## Al5As2Sb3 (R-3m, rhombohedral)
HSE06 hybrid DFT results
near-Fermi-level density of states (DOS, window half-width ≈ 0.2 eV): 0.338 states/eV per atom

## Pb6S5Se (C2/m, monoclinic)
HSE06 hybrid DFT results
calculated lowest direct band-gap energy E_dir: 0.847 eV

## MgZnO2 (R-3m)
r2SCAN meta-GGA results
volume per atom: 9.5 A^3/atom

## intermetallic Nb2IrPd (P4/mmm, tetragonal)
DFT (PBEsol) results
volume per atom: 15.7 A^3/atom